BaNi2Si (#194), neutral missing nickel atom, 32-atom host supercell, chemical potentials taken from the elemental phases
functional: PET-OMat-S (machine-learned potential)
formation energy E_f: 0.88 eV